Computed values

ZnRb$_{2}$AsH (space group P2$_{1}$/m), neutral hydrogen vacancy (VH), supercell of 30 atoms
functional: hybrid DFT (HSE06)
calculated energy of the lowest unoccupied state relative to the highest occupied state: 0.797 eV
cell spin magnetic moment: 1 μ_B
largest local spin magnetic moment μ$_{spin}$: 0.080 μ_B